First-principles data

Formula, Case, Functional, Remark, "Zn 1s binding energy shift in the initial-state approximation, relative to the Zn mean in the pristine film [eV]", Defect-induced initial-state shift in the Zn 1s binding energy of the same atom [eV]
amorphous oxide with a metal composition of In:Ga:Zn = 4:1:1, "Zn atom (bonded to 4 O; 3.55 Å from the defect) at an O vacancy (charge 0; the missing O was bonded to 2 In, 1 Ga and 1 Zn; nearest metals Zn at 1.7 Å, Ga at 2.0 Å, In at 2.4 Å, In at 2.6 Å and Ga at 3.2 Å)", r2SCAN, not checked against measurements; a learned potential made the glass; with the core hole its sign may differ, -0.29, 0.02
amorphous oxide with a metal composition of In:Ga:Zn = 1:2:1, "Zn atom (bonded to 5 O; 3.83 Å from the defect) at interstitial H (charge -1; as H on metal; nearest metals Ga at 1.6 Å, Ga at 1.8 Å, Ga at 2.8 Å, In at 3.0 Å and Ga at 3.2 Å)", r2SCAN, "not checked against measurements; a learned potential made the glass; usually not the lowest form at this charge; without the cell's charged background, about 0.2 eV higher per unit of positive charge; with the core hole its sign may differ", -0.13, 0.01
amorphous InZnO_x (In/Zn = 1/1), "Zn atom (with a share of the trapped electrons; neighbours O at 1.91, 2.00 and 2.09 Å; nearest metal In at 2.51 Å; 3.61 Å from the defect) at interstitial H (charge -1; as a hydroxyl; nearest metals Zn at 2.5 Å, In at 2.6 Å, In at 2.8 Å, Zn at 2.8 Å and In at 3.5 Å)", r2SCAN, "not checked against measurements; a learned potential made the glass; it may ionize in a larger cell; metals trap two of the electrons, and in HSE06 such forms are almost never as stable as charge +1; includes a lasting rearrangement of the glass; without the cell's charged background, about 0.2 eV higher per unit of positive charge; with the core hole its sign may differ", 0.76, 0.78
amorphous GaZnO_x (Ga/Zn = 1/2), "Zn atom (bonded to 4 O; 2.93 Å from the defect) at interstitial H (charge -1; as H on metal; nearest metals Ga at 1.5 Å, Ga at 2.6 Å, Zn at 2.9 Å, Zn at 3.0 Å and Ga at 3.1 Å)", r2SCAN, "not checked against measurements; a learned potential made the glass; usually not the lowest form at this charge; includes a lasting rearrangement of the glass; without the cell's charged background, about 0.2 eV higher per unit of positive charge; with the core hole its sign may differ", -0.26, -0.54
amorphous GaZnO_x (Ga/Zn = 2/1), "Zn atom (bonded to 4 O; 3.83 Å from the defect) at interstitial H (charge +1; as a hydroxyl; nearest metals Ga at 2.4 Å, Zn at 2.5 Å, Zn at 2.6 Å, Ga at 2.8 Å and Ga at 3.1 Å)", r2SCAN, "not checked against measurements; a learned potential made the glass; without the cell's charged background, about 0.2 eV higher per unit of positive charge; with the core hole its sign may differ", -0.31, 0.11
amorphous oxide with a metal composition of In:Ga:Zn = 1:1:4, "Zn atom (bonded to 4 O; 3.76 Å from the defect) at an O vacancy (charge 0; the missing O was bonded to 4 Zn; nearest metals Zn at 1.6 Å, Zn at 1.9 Å, Zn at 1.9 Å, Zn at 3.0 Å and In at 3.6 Å)", r2SCAN, not checked against measurements; a learned potential made the glass; with the core hole its sign may differ, 0.17, 0.33
amorphous oxide with a metal composition of In:Ga:Zn = 2:1:2, "Zn atom (bonded to 4 O; 3.70 Å from the defect) at an O vacancy holding two H (charge 0; as two H on metals; the missing O was bonded to 1 In, 1 Ga and 1 Zn; nearest metals Ga at 1.7 Å, Zn at 2.1 Å, In at 2.2 Å, Zn at 3.4 Å and Ga at 3.5 Å)", r2SCAN, not checked against measurements; a learned potential made the glass; with the core hole its sign may differ, 0.04, -0.09
amorphous InZnO_x (In/Zn = 1/3), "Zn atom (bonded to 4 O; 2.61 Å from the defect) at interstitial H (charge -1; as a hydroxyl; nearest metals Zn at 2.5 Å, Zn at 2.6 Å, Zn at 2.7 Å, Zn at 2.7 Å and In at 2.9 Å)", r2SCAN, "not checked against measurements; a learned potential made the glass; it may ionize in a larger cell; metals trap two of the electrons, and in HSE06 such forms are almost never as stable as charge +1; includes a lasting rearrangement of the glass; without the cell's charged background, about 0.2 eV higher per unit of positive charge; with the core hole its sign may differ", -0.05, -0.08
amorphous In-Ga-Zn oxide (In:Ga:Zn = 2:1:3), "Zn atom (bonded to 3 O and 1 H; to 4 O without the defect; 1.84 Å from the defect) at an O vacancy holding one H (charge -1; as H on metal; the missing O was bonded to 2 In and 2 Zn; nearest metals Zn at 1.7 Å, In at 1.8 Å, Zn at 2.0 Å, In at 2.4 Å and In at 3.5 Å)", r2SCAN, "not checked against measurements; a learned potential made the glass; it may ionize in a larger cell; metals trap two of the electrons, and in HSE06 such forms are almost never as stable as charge +1; without the cell's charged background, about 0.2 eV higher per unit of positive charge; with the core hole its sign may differ", 0.48, 0.54
amorphous oxide with a metal composition of In:Ga:Zn = 1:1:2, "Zn atom (bonded to 4 O; 3.02 Å from the defect) at interstitial H (charge -1; as a hydroxyl; nearest metals Ga at 2.3 Å, Zn at 2.5 Å, Ga at 2.5 Å, Ga at 2.8 Å and Zn at 3.0 Å)", r2SCAN, "not checked against measurements; a learned potential made the glass; metals trap two of the electrons, and in HSE06 such forms are almost never as stable as charge +1; includes a lasting rearrangement of the glass; without the cell's charged background, about 0.2 eV higher per unit of positive charge; with the core hole its sign may differ", -0.01, -0.14
amorphous InZnO_x (In/Zn = 1/5), "Zn atom (bonded to 4 O; 4.00 Å from the defect) at an O vacancy (charge +2; the missing O was bonded to 4 Zn; nearest metals Zn at 1.9 Å, Zn at 1.9 Å, Zn at 2.1 Å, Zn at 2.3 Å and Zn at 3.4 Å)", r2SCAN, "not checked against measurements; a learned potential made the glass; includes a lasting rearrangement of the glass; without the cell's charged background, about 0.2 eV higher per unit of positive charge; with the core hole its sign may differ", 0.19, 0.36
amorphous GaZnO_x (Ga/Zn = 1/1), "Zn atom (bonded to 4 O; 3.75 Å from the defect) at an O vacancy holding one H (charge -1; as H on metal; the missing O was bonded to 1 Ga and 3 Zn; nearest metals Zn at 1.7 Å, Ga at 1.7 Å, Zn at 1.8 Å, Zn at 2.1 Å and Zn at 3.7 Å)", r2SCAN, "not checked against measurements; a learned potential made the glass; it may ionize in a larger cell; metals trap two of the electrons; without the cell's charged background, about 0.2 eV higher per unit of positive charge; with the core hole its sign may differ", -0.35, 0.07